- CdSbO2I in P2_1/m, monoclinic: AM05 polycrystalline shear wave velocity 1.524 km s⁻¹, elastic Debye temperature θD 187.0 K